First-principles data

When the reaction O-H* + (O)2Zr(C5H5)(NMe2)* → (O)3Zr(C5H5)* + HNMe2 (later ligand exchange; following O-H* + ZrCp(NMe2)3 → O-Zr(C5H5)(NMe2)2* + HNMe2 and then O-H* + O-Zr(C5H5)(NMe2)2* → (O)2Zr(C5H5)(NMe2)* + HNMe2; the grafted Zr is bonded to two O of the surface) on amorphous SiO₂ with an areal OH density of 4.1 groups/nm² (1.45 nm² surface cell) is calculated with transition-state theory on r2SCAN+rVV10 (remark: this method missed its lab check on barriers; may be largely strain; one patch of a glass that a learned potential made), the log10 k (k in s⁻¹) at 100 °C is 11.5, the log10 k (k in s⁻¹) at 200 °C is 11.8, the log10 k (k in s⁻¹) at 300 °C is 11.9 and the log10 k (k in s⁻¹) at 400 °C is 12.0. When the reaction GeH4(g) → GeH3* + H* (dissociative adsorption) at the two atoms of one dimer (bare Ge and bare Ge) on clean Si(001)-2×1 with its outermost two layers replaced by Ge (2.36 nm² surface cell) is calculated with transition-state theory on rev-vdW-DF2//r2SCAN+rVV10 (remark: r2SCAN+rVV10 missed its lab check on barriers), the log k (base 10, s⁻¹) referenced to the adsorbed state, T = 800 °C is 8.8. We ran transition-state theory on rev-vdW-DF2//r2SCAN+rVV10 on the reaction Si-H* + BCl3 → Si-BCl2* + HCl (ligand exchange on a hydrogen-ended surface) on H-terminated Si(111) (one H per surface Si atom) (1.15 nm² supercell) (remark: not checked against measurements) and found that its decadic logarithm of the unimolecular rate constant (s⁻¹) for reaction of the adsorbed complex at 300 °C is -0.1 and its decadic logarithm of the unimolecular rate constant (s⁻¹) for reaction of the adsorbed complex at 400 °C is 1.7.